[DFT-PBEsol] Zr-Ta-In compound Zr2Ta5In (P4/mmm, no. 123): density ρ = 13.00 g/cm^3, D(E_F) = 1.21 per eV per atom
[r2SCAN+rVV10] Cu2C6N5H4Br (Cc, no. 9): density ρ = 2.91 g/cm^3, energy above the lowest-energy combination of other phases = 268 meV atom⁻¹, energy of cohesion = 4.90 eV atom⁻¹
[r2SCAN+rVV10] In2TaIF6 (P-3, no. 147): density ρ = 4.83 g/cm^3, energy of cohesion = 4.62 eV atom⁻¹
[DFT (r2SCAN)] lithium nickel ruthenium germanide (LiNiRuGe) (P4/nmm, no. 129): density ρ = 8.30 g/cm^3, energy above the lowest-energy combination of other phases = 38 meV atom⁻¹, energy of cohesion = 4.36 eV atom⁻¹, D(E_F) = 0.55 per eV per atom
[DFT (r2SCAN)] K2Na3(CN2)2(N3) (C2/m, no. 12): density ρ = 2.12 g/cm^3, energy above the lowest-energy combination of other phases = 51 meV atom⁻¹, energy of cohesion = 4.26 eV atom⁻¹
[DFT (r2SCAN)] La2Sb3Te (P4mm, no. 99): density ρ = 6.78 g/cm^3, energy above the lowest-energy combination of other phases = 102 meV atom⁻¹, energy of cohesion = 4.12 eV atom⁻¹, D(E_F) = 0.48 per eV per atom
[DFT (r2SCAN)] silver gold aluminum selenide (AgAuAl2Se4) (I-4, no. 82): density ρ = 5.74 g/cm^3, energy above the lowest-energy combination of other phases = 60 meV atom⁻¹, energy of cohesion = 3.60 eV atom⁻¹
[r2SCAN+rVV10] strontium nitride iodide (R-3m, no. 166): density ρ = 4.94 g/cm^3, energy above the lowest-energy combination of other phases = -82 meV atom⁻¹, energy of cohesion = 3.88 eV atom⁻¹